single Na atom adsorbed on TiN(111) with a monolayer of NH in the positions the next N layer would occupy / rev-vdW-DF2 (remark: the same calculation in r2SCAN+rVV10 missed its lab check on barriers; an idealized termination) / lowest-barrier direction's hop activation energy: 0.272 eV
individual H atom on the (0001) surface of Mg / RPBE (remark: the same calculation in r2SCAN+rVV10 missed its lab check on barriers) / lowest-barrier direction's hop activation energy: 0.157 eV
Ge adatom on bare InAs(110) / rev-vdW-DF2 (remark: the same calculation in r2SCAN+rVV10 missed its lab check on barriers) / lowest-barrier direction's hop activation energy: 0.452 eV / adatom migration barrier for hopping in the second most favorable direction: 0.731 eV
lone W adatom on the Mn-alloyed Ta(110) surface, with Mn in 25% of top-layer sites / r2SCAN+rVV10 (remark: not checked against measurements; the clean slab's structure differs between functionals; the added element's arrangement is assumed) / lowest-barrier direction's hop activation energy: 1.544 eV / adatom–substrate atom exchange barrier: 0.778 eV
lone Ti adatom on 3% biaxially compressed Cu(111) / RPBE (remark: not checked against measurements) / lowest-barrier direction's hop activation energy: 0.010 eV
individual Cu adatom on Pt(111) in the presence of 0.25 ML of coadsorbed N / r2SCAN+rVV10 (remark: not checked against measurements; the program warned about an electronic state; the added element's arrangement is assumed) / lowest-barrier direction's hop activation energy: 0.322 eV
a single P adatom on bare GaN(10-10) / rev-vdW-DF2 (remark: the same calculation in r2SCAN+rVV10 missed its lab check on barriers; the search for paths was incomplete) / lowest-barrier direction's hop activation energy: 1.235 eV / adatom migration barrier for hopping in the second most favorable direction: 2.080 eV
a single Sb adatom on W(110) / RPBE (remark: the same calculation in r2SCAN+rVV10 missed its lab check on barriers) / lowest-barrier direction's hop activation energy: 0.597 eV